GeO$_6$V$_2$(100) (C2/m), d$_{slab}$ = 20.6 Å by vdW-DF2 → DOS within ~0.2 eV of E$_F$ 0.364 states/eV per atom, spin polarization ratio near the Fermi energy 97.18 %, largest on-site spin moment 1.134 μB
CrP$_4$, film with its surfaces parallel to the (001) planes, approximately 11 Å thick, with Sb on the outermost P sites by DFT (LDA) → DOS within ~0.2 eV of E$_F$ 0.509 states/eV per atom